Compound & System & Method & Remark & Initial-state O 1s binding-energy shift (relative to its element's mean in the defect-free film) [eV] & Initial-state O 1s binding-energy shift (relative to the same atom without the defect) [eV] \\
\hline
amorphous InGaZnO4 of low density (5.53 g/cm³) & O atom (bonded to 3 Ga; to 1 In and 3 Ga without the defect; 3.71 Å from the defect) at an O vacancy holding one H (charge +1; as H on metal; the missing O was bonded to 3 Ga and 1 Zn; nearest metals Ga at 2.1 Å, Zn at 2.2 Å, Ga at 2.4 Å, Ga at 2.5 Å and Ga at 3.1 Å) & r2SCAN & not checked against measurements; a learned potential made the glass; the structure isn't a minimum in HSE06; without the cell's charged background, about 0.2 eV higher per unit of positive charge; with the core hole its sign may differ & -0.42 & -0.57 \\